With r2SCAN with HSE06 band edges, we obtain for ZrSi2 on CdZnTe2(110) (remark: this method failed a lab check: a barrier's change between two contacts on one III–V crystal; this method failed a lab check: a barrier's change between two nitrides or other such compounds on Si or Ge) a φBn of 0.60 eV and a φBp of 0.88 eV.

With r2SCAN with HSE06 band edges, we obtain for Ir3Tc on amorphous HfSiO4 (remark: a learned potential made the glass; doubtful) a φBp of 3.754 eV.

Calculations on the 2D heterostructure SnS2/WSeTe with r2SCAN+rVV10 with HSE06 band edges (remark: unreliable, as it has next to no gap; this method failed a lab check: barrier for holes) yield a valence band offset of WSeTe with respect to SnS2 of 2.465 eV.

Calculations on the largely disordered Au3Re/Al2O3 interface, interfacial oxygen 4.5 nm⁻² with r²SCAN (remark: a learned potential made the glass) yield a work function of the separated electrode of 6.016 eV.

With r2SCAN+rVV10, we obtain for a film of Ir(111) on ZrSi(111) (remark: this method failed its lab check) a work of separation (WoS) of 4.51 J m-2, a W_adh (upper limit 2 × metal surface energy) of 4.51 J m-2 and an equilibrium contact angle of 56 deg.

With r2SCAN+rVV10, we obtain for rhombohedral NdAlO3(01-12)/rhombohedral Bi2GeTe4(0001) a shortest film–substrate distance of 2.04 Å.

With r²SCAN, we obtain for a MgY/ZnO(000-1) Schottky contact an areal energy density of the interface of -9.99 J m-2.

With r2SCAN+rVV10, we obtain for tetragonal V8N(210)/hexagonal Ba4Ta2O9(10-12) a shortest film–substrate distance of 1.86 Å and a dipole potential step across the interface of 2.30 eV.

Calculations on MAX-phase Ti2AlN(0001)/NaTl-type LiGa(111) with r2SCAN+rVV10 yield a work of interfacial separation of 2.42 J m-2, a shortest film–substrate distance of 2.53 Å and a work function difference (Ti2AlN minus LiGa) of 1.78 eV.

With HSE06 + SOC, we obtain for the interface of AlGaP (43.75% Al) with GaP on a (001) GaP substrate a conduction band offset of GaP with respect to Al0.4375Ga0.5625P of 0.256 eV, a valence band offset of Al0.4375Ga0.5625P with respect to GaP of -0.254 eV, a computed band gap of Al0.4375Ga0.5625P of 2.216 eV and a computed band gap of GaP of 2.218 eV.

With r2SCAN+rVV10, we obtain for CsCl-type HoHg(100)/cubic LaN(100) a shortest film–substrate distance of 2.19 Å and a dipole potential step across the interface of 1.08 eV.

With r2SCAN with hybrid band edges, we obtain for the Si0.8Al0.2O0.42N0.99/GaN interface (remark: a learned potential made the glass; this method failed a lab check: barrier for electrons) a conduction-edge offset (Si0.8Al0.2O0.42N0.99 relative to GaN) of 2.069 eV.

With r2SCAN with HSE06 band edges, we obtain for PtSi on Si(111), with segregated Au (remark: this method failed its lab check) a φBn of 0.70 eV and a φBp of 0.42 eV.

With r2SCAN with HSE06 band edges, we obtain for V2AlC on AlGaN2(000-1) (remark: this method failed its lab check) a φBn of 1.31 eV and a φBp of 2.87 eV.

Calculations on rhombohedral Ba3Nb2O8(0001) with a hexagonal AlN(10-10) overlayer with r2SCAN+rVV10 with HSE06 band edges yield a valence band offset of AlN with respect to Ba3Nb2O8 of 3.53 eV and a conduction band offset of AlN with respect to Ba3Nb2O8 of 2.98 eV.

With r2SCAN+rVV10, we obtain for I4mm BaSrTi2O6(100) [perovskite (110)] on F-43m CdTe(110) a work of interfacial separation of 0.58 J m-2, a shortest film–substrate distance of 2.23 Å and a dipole potential step across the interface of -0.76 eV.